{"compound": "RuPtGa2", "space_group": "P4/mmm, no. 123", "method": "r2SCAN", "bulk modulus [GPa]": 213}
{"compound": "Sr3ScSn2O9", "space_group": "P-3m1", "method": "r2SCAN", "bulk modulus [GPa]": 153}